CdZn₂SeTe₂ (#156) was studied in hybrid DFT (HSE06) (remark: doubtful: it includes the strain energy of another functional's geometry), where its ΔEf equals -0.6 eV/atom.
Within DFT (r2SCAN), Cu2TiTe3 (Imm2) is found to have a ΔEf of -0.3 eV/atom.
Mg4ZnS2SeTe2 (Cm) was studied in DFT (PBEsol), where its ΔEf equals -1.0 eV/atom.
WSnS2Se2 (P-6m2) was studied in HSE06+D3(BJ), where its ΔEf equals -0.4 eV/atom.
In₃Al₂AsN₂P₂ (#8) was studied in PET-OMAD-S (machine-learned potential), where its ΔEf equals -0.3 eV/atom.
Within DFT (r2SCAN), MgCdZnSe₃ (#8) is found to have a ΔEf of -1.0 eV/atom.
Within DFT (LDA), VMo (Pm-3m) is found to have a ΔEf of -0.1 eV/atom.
HfNi₂Si₃ (#115) was studied in DFT (LDA) (remark: doubtful: it includes the strain energy of another functional's geometry), where its ΔEf equals -0.5 eV/atom.
ordered Cd₀.₂Hg₀.₄Zn₀.₄Te (#160) was studied in vdW-DF3-opt2, where its ΔEf equals -0.2 eV/atom.
Within r2SCAN+D3(BJ), KCaSb (#129) (remark: doubtful: it includes the strain energy of another functional's geometry) is found to have a ΔEf of -1.0 eV/atom.
Within DFT (r2SCAN), iron(III) selenide (#167) is found to have a ΔEf of -0.1 eV/atom.
Mo2PtNi (I4/mmm) was studied in SCAN (remark: doubtful: it includes the strain energy of another functional's geometry), where its ΔEf equals -0.2 eV/atom.
Within DFT (r2SCAN), SiGa (#38) is found to have a ΔEf of 0.3 eV/atom.
LiBeP (#187) was studied in RPA@r2SCAN, where its ΔEf equals -0.6 eV/atom.
Within DFT (PBEsol), ordered InP₀.₅As₀.₂₅Sb₀.₂₅ (#160) is found to have a ΔEf of -0.1 eV/atom.
Within revTPSS, HfNi₂Si₂ (#139) (remark: doubtful: it includes the strain energy of another functional's geometry) is found to have a ΔEf of -0.8 eV/atom.
Within DFT (r2SCAN), In₃Al₃P₂Sb₄ (#156) is found to have a ΔEf of -0.3 eV/atom.
BaPAs (#11) was studied in DFT (PBEsol), where its ΔEf equals -0.8 eV/atom.
Within TPSS, Ti6O (P-31m) is found to have a ΔEf of -0.8 eV/atom.
Ge₃Se₂Te (#15) was studied in PET-MAD-S 1.6 (machine-learned potential), where its ΔEf equals -0.1 eV/atom.
chalcopyrite silver gallium sulfide (#122) was studied in SevenNet-l3i5 (machine-learned potential), where its ΔEf equals -0.5 eV/atom. As measured, AgGaS2 (I-42d) has a formation enthalpy of -302.8 kJ/mol, or -0.7846 eV/atom (298 K, EMF).
MgZr₂O₅ (#63) was studied in DFT (LDA) (remark: doubtful: it includes the strain energy of another functional's geometry), where its ΔEf equals -3.6 eV/atom.
Mg2PtPd (P4/mmm) was studied in MACE-MPA-0 (machine-learned potential) (remark: doubtful: it relaxed to a cell whose proportions differ from the given one's by over 8%), where its ΔEf equals -0.8 eV/atom.
TaCu₅Al₄ (#123) was studied in hybrid DFT (HSE06), where its ΔEf equals -0.2 eV/atom.